| Formula | Space group | System | Functional | Remark | Result |
|---|---|---|---|---|---|
| wurtzite GaN | P63mc, No. 186 | Li–vacancy defect pair (LiGa–VN), charge 0, spin 1/2, about Cs symmetry, nucleus: N with 4 Ga at 1.91 to 1.98 Å, 1.91 Å from the atom with the most spin, mean of 2 alike | r2SCAN on HSE06 geometries | this charge is never the stable one | ¹⁴N NQCC 0.54 MHz; Voronoi atomic spin population ρ 0.043 electrons |
| gaseous Ge(vinyl)3 | - | name: trivinylgermanium | binary-encounter-Bethe (BEB) theory on G0W0 levels//ωB97X-D3(BJ) | this method missed its lab check | peak electron-impact total ionization cross section (TICS) 19.9 Å² |
| Rh(EtCp)(chd)/H2O thermal ALD process for Rh on Rh(100) | - | doses: 10 Pa for 2 s then 100 Pa for 10 s, with 5 s purges, chd: 1,3-cyclohexadiene | a mean-field microkinetic model on optB88-vdW//rev-vdW-DF2 (worse than guessing on published processes) | this model missed its lab check; the model has no sink for the precursor's carbon, so any that stays limits growth; saturation is unsure, as dense layers rebuild the surface; self-limited growth | net areal density of Rh atoms added per cycle at 300 °C 2.7 atoms/nm²; net areal density of Rh atoms added per cycle at 400 °C 2.7 atoms/nm² |
| WF6 adsorbed on α-cristobalite SiO2(101) with 4.9 NH2 per nm² | - | coverage 0.61 per nm², intact | r2SCAN+rVV10 in VASP | not checked against measurements; the surface is metastable, as it has a lower form | adsorbate binding energy E_b (more negative = stronger binding) -0.94 eV |
| hydroxylated α-Al2O3(0001), with 15.3 bridging OH per nm² | - | reaction O-AlMeCl* + N2O → O-AlCl(OMe)* + N2 (oxidant's insertion; following O-H* + AlMe2Cl → O-AlMeCl* + CH4; the grafted Al is bonded to one O and two OH of the surface), 1.37 nm² cell | r2SCAN+rVV10 | - | vacuum-referenced highest occupied level of the unreacted slab -6.27 eV; slab LUMO energy relative to vacuum before the reaction step -1.31 eV; change in outward dipole moment per cell from the initial surface to the transition state 0.04 e Å; transition-state Hirshfeld charge of the reacting aluminum atom 0.42 e |
| OH adsorbed on AlN(10-10), with one OH on each top Al and one H on each top N | - | molecularly adsorbed at 1.08 per nm² | HSE06-D3//r2SCAN+rVV10 | not checked against measurements; the surface is metastable, as it has a lower form; at best metastable, as a reacted form is lower in r2SCAN+rVV10; a bond of the surface opens | adsorbate binding energy E_b (more negative = stronger binding) -0.35 eV |
| a-GaZnO (Ga:Zn = 5:1) | - | O atom (bonded to 3 Ga; 2.41 Å from the defect) at interstitial H (charge -1; as H on metal; nearest metals Zn at 1.6 Å, Ga at 1.7 Å, Ga at 3.0 Å, Ga at 3.1 Å and Ga at 3.6 Å) | r²SCAN | such values missed their lab check; a learned potential made the glass; usually not the lowest form at this charge | oxygen-17 quadrupolar coupling C_Q 5.51 MHz; η_Q 0.25 |
| reaction RuCl2(CO)3* → RuCl2(CO)2* + CO* on Ru/Si-terminated CsCl-type RuSi(110) precovered with 3.1 N(CH3)2 per nm² | - | cell cross-section 0.97 nm^2 | harmonic transition-state theory on r2SCAN+rVV10//rev-vdW-DF2 | the same calculation in rev-vdW-DF2 missed its lab check on clean surfaces' barriers; the surface itself rearranges; the layer rearranges into a higher form than its reference, and a lower one may exist; may be too fast, as any rise to the separated fragments isn't counted; further bonds break past the saddle | log10 of the rate constant of the forward reaction in s⁻¹ at 200 °C 4.7; log10 of the rate constant of the forward reaction in s⁻¹ at 300 °C 6.1; log10 of the rate constant of the forward reaction in s⁻¹ at 400 °C 7.0; log10 of the unblocked reaction probability per gas-surface encounter at 300 °C (no blocking by the layer) 0.0 |
| zinc-blende InP | F-43m | As on In's site, charge +1, spin 1/2, about Td symmetry, nucleus: As with 4 P at 2.45 to 2.47 Å, part of the defect, 2.45 Å from the atom with the most spin | r2SCAN on HSE06 geometries | the isotropic part lacks core polarization; in a test radical the isotropic part was over 25% off the all-electron value | A_iso(⁷⁵As) 3013 MHz; ⁷⁵As anisotropic hyperfine constant b (A∥ = a + 2b) 0.00 MHz |
| rutile TiO2 | - | Pt substitutional on Ti (PtTi), μ_tot(q = +2) = 2 μB, μ_tot(q = +1) = 1 μB | r²SCAN | the spin is unsure; depends on the cell's size | offset ΔQ of the potential energy curve minima for charge states +2 and +1 1.35 amu^½ Å; max. atomic displacement, +2/+1 0.06 angstrom |
| the gas-phase dissociative ionization e⁻ + Y(NH2)(OEt)2 → Y(OEt)2 + NH2⁺ + 2 e⁻ | - | - | CCSD(T)//ωB97X-D3(BJ) | not checked against measurements | 0 K thermochemical threshold energy 15.16 eV |
| bare (001) surface of C54-TiSi2 | - | W atom (in C6O5W; bonded to 6 C) of reacted W(CO)6 (split into C6O5W (on Si and Ti) and O (on Si and Ti)), adsorbate coverage of 0.64 per nm² | r2SCAN ΔSCF on r2SCAN+rVV10 geometries | its lab check passed, but had no case like this; the thin slab distorts; the surface is metastable, as it has a lower form; its calibration, in a metal, may not carry over; other products may be lower; less sure for a transition metal in a compound | W 4f7/2 core-level binding energy (CLBE, Fermi-level reference, aligned to one measured peak) 31.74 eV |
| Co | P63/mmc | in tension along [10-11], other stresses relaxed | GGA-PBEsol | - | minimum phonon frequency over q-points commensurate with a small supercell at a tensile strain of 7.5% (excluding acoustic modes at Γ, imaginary given as negative) 1.00 THz |
| Ga dangling bond with three N back-bonds plus an added Br atom near the interface between SiO2 and the polar faces of GaN | - | SiO2/GaN interface 1, gallium-polar (0001) orientation of the GaN, 0.7 Å into the GaN | HSE | one site in one model; the passivant also bonds to other atoms; this method missed its lab check | one third of the trace of the 79Br hyperfine tensor A, atom with the most spin, charge state +1 60.9 MHz |
| an O vacancy in amorphous In-Hf oxide (In:Hf = 5:1) | - | mean over sites | HSE06 (relaxed in HSE06) | a learned potential made the glass; probably too shallow; leaves out levels buried in the valence band, so may be too shallow; some of its traps are shallow in r2SCAN, and may ionise in a larger cell | occupied Kohn–Sham defect level relative to the CBM, q = 0 -1.21 eV |
| additional sodium atom in the amorphous Cu50Zr50 matrix | - | relaxed from the largest voids, site-averaged | r²SCAN | a learned potential made the glass | magnetic moment on Na at its relaxed site 0 μB; distance from Na to its nearest neighbor at rest 2.63 angstrom |
| gaseous TaCl2Br2 | - | name: dibromodichlorotantalum | G0W0@ωB97X-D3(BJ)//ωB97X-D3(BJ) | not checked against measurements | binding energy of occupied level 7, counted from the highest, with levels of like energy grouped 12.6 eV; binding energy of occupied level 8, counted from the highest, with levels of like energy grouped 12.9 eV; binding energy of occupied level 9, counted from the highest, with levels of like energy grouped 13.0 eV; binding energy of occupied level 10, counted from the highest, with levels of like energy grouped 13.3 eV; binding energy of occupied level 11, counted from the highest, with levels of like energy grouped 13.8 eV; binding energy of occupied level 12, counted from the highest, with levels of like energy grouped 14.3 eV |
| monoclinic HfO2 | P21/c, No. 14 | vanadium substitutional on Hf, charge -2, spin 3/2, about C1 symmetry, nucleus: O with 3 Hf at 2.07 to 2.12 Å, 2.67 Å from the atom with the most spin | r2SCAN on HSE06 geometries | in a test radical the isotropic part was over 25% off the all-electron value | a_iso(¹⁷O) -8.14 MHz; anisotropic part b of the ¹⁷O hyperfine interaction (A∥ = a_iso + 2b) -1.14 MHz |
| an extra Na atom in amorphous Ni50Zr50 | - | relaxed from the largest voids, mean over sites | r²SCAN | this method missed its lab check; a learned potential made the glass; other atoms move most in some hops; single hops understate the barrier to diffusion | migration barrier of the lowest-energy single hop, relative to its starting site 1.01 eV |
| Pd2Al3 | P-3m1, No. 164 | free-standing 0.63 nm thick (11-20) film, thickness of 3 atomic planes | RPBE on rescaled r2SCAN geometries | - | DOS at E_F 0.452 states/(eV atom) |
| loss of a C atom from CCF* to the Ir(100) surface, leaving CF* + C* | - | - | r2SCAN+rVV10//rev-vdW-DF2 | not checked against measurements | reaction energy at infinite separation of the adsorbed species -0.94 eV |
| the reactant complex of the gas-phase protolysis Sc(N(CH3)2)3 + CH3OH → Sc(N(CH3)2)2(CH3O) + HN(CH3)2 | - | singlet | PBE0-D3(BJ)//ωB97X-D3(BJ) | not checked against measurements | relative enthalpy at 298 K (vs. separated reactants) -88.6 kJ mol⁻¹ |
| Al | Fm-3m, No. 225 | Mo diffusion via vacancies, replacing aluminum, with an aluminum-site vacancy as its partner | PBEsol on r2SCAN geometries | not checked against measurements | migration barrier in all three dimensions 2.22 eV; highest saddle-point energy for solute jumps, relative to the most stable solute–vacancy pair 2.22 eV; binding energy of the solute–vacancy pair (positive values mean binding) -0.05 eV |
| amorphous SiO2 on amorphous InGaZnO4 (model 2) | - | O vacancy with added 2 H (charge +2; 1.1 Å into the amorphous SiO2 from the interface; nearest its centre are H at 1.3 Å, In at 1.4 Å and O at 1.6 Å) in a stack | PBEsol on HSE06 geometries | atoms' shifts narrowly missed their lab check; one small model of the interface | initial-state In 3d XPS shift produced by the defect at a single atomic site 1.4 Å from its center 1.63 eV; initial-state O 1s XPS shift produced by the defect at a single atomic site 1.6 Å from its center 1.66 eV; initial-state O 1s XPS shift produced by the defect at a single atomic site 2.3 Å from its center 1.11 eV; defect-induced initial-state Si 2p binding-energy shift for one atom 2.4 Å from the defect center (lower-valued of 2 site types at that distance) 1.10 eV; initial-state Si 2p core-electron binding energy shift (ΔCEBE) induced by the defect on one atom lying 2.4 Å from its centre, the higher in value of 2 classes at that radius 1.78 eV; initial-state O 1s XPS shift produced by the defect at a single atomic site 2.4 Å from its center 1.24 eV |
| WSi2 | I4/mmm, No. 139 | F interstitial (F_i), p(F2) = 1 bar, compound formation neglected | r2SCAN+rVV10 on rescaled r2SCAN geometries | not checked against measurements | base-10 logarithm of the solid solubility of fluorine at 100 °C in atoms per matrix atom -42.7; base-10 logarithm of the solid solubility of fluorine at 400 °C in atoms per matrix atom -25.5; base-10 logarithm of the solid solubility of fluorine at 800 °C in atoms per matrix atom -17.4 |
| tetragonal SrTiO3 | I4/mcm | vanadium (V, which isn't a vacancy) on Ti's site, net spin 1 μB at charge 0 and 2 μB at charge -1 | HISS | depends on the cell's size; may include a distortion of the host itself | offset ΔQ of the potential energy curve minima for charge states 0 and -1 2.69 amu^½ Å; max. atomic displacement, 0/-1 0.24 angstrom |
| AlAs | F-43m, No. 216 | S on As's site at the As core of the 90° Shockley partial, Burgers vector 1/6⟨112⟩, line along ⟨110⟩, glide plane (111), core structure: glide set, with the double-period reconstruction, one defect per 16.1 Å of line | r²SCAN | - | nearest-neighbor distance of S at the dislocation core, charge state -1 2.28 angstrom; q_Löwdin(S) at the dislocation core, defect charge q = -1 -0.33 e; distance of the lowest-energy site from the dislocation core centre, charge state -1 0.7 angstrom; excess Voronoi volume, in the undecorated dislocation core, of the lowest-energy site for defect charge -1 2.9 % |
| 4H-SiC | - | Sc–F defect pair (Sc_Si–F_i), 4H polytype, charge +1, spin 1/2, on the quasi-cubic site of Si, about Cs symmetry, nucleus: C with 4 Si at 1.87 to 1.90 Å, 2.75 Å from the atom with the most spin, mean of 2 alike | r2SCAN on HSE06 geometries | - | Voronoi atomic spin population ρ 0.056 electrons |
| a-Al2O3/a-SiO2 stack | - | O atom (bonded to 1 Si at 1.60 Å and 1 Al at 1.74 Å with an angle of 134°; 2.5 Å from the defect's centre; 1.2 Å into the amorphous SiO2 from the interface) at an O vacancy with added H (charge +1; 1.1 Å into the amorphous Al2O3 from the interface) in a stack | r2SCAN ΔSCF on HSE06 geometries | atoms' shifts narrowly missed their lab check; one small model of the interface; includes this model's interface dipole | O 1s chemical shift from the average binding energy in the bulk-like region of the amorphous Al2O3 in the absence of the defect -0.06 eV |
| NbC | Fm-3m, No. 225 | Ta substitutional on Nb (TaNb) | RPBE on r2SCAN geometries | not checked against measurements; the ideal crystal is unstable in this method | heat of solution of tantalum (references: bulk Ta and bulk Nb) -0.12 eV |
| an extra Ru atom in amorphous Y2Si2O7 | - | charge +3, Fermi level at mid-gap, mean over cells' lowest sites | HSE06 on r2SCAN geometries | not checked against measurements; a learned potential made the glass | solution energy relative to a free ruthenium atom -2.51 eV |
| the reaction MoOCl3* → MoOCl2* + Cl* on Mo(110) precovered with 8.0 Cl per nm² | - | 1.12 nm² cell | harmonic transition-state theory on optB88-vdW//rev-vdW-DF2 | the same calculation in rev-vdW-DF2 missed its lab check on clean surfaces' barriers; the layer rearranges into a higher form than its reference, and a lower one may exist; the barrier may be too high, as the path starts above the reactants' lowest state; may be too fast, as any rise to the separated fragments isn't counted | log10 of the rate constant of the forward reaction in s⁻¹ at 200 °C 3.0; log10 of the rate constant of the forward reaction in s⁻¹ at 300 °C 4.8; log10 of the rate constant of the forward reaction in s⁻¹ at 400 °C 6.1 |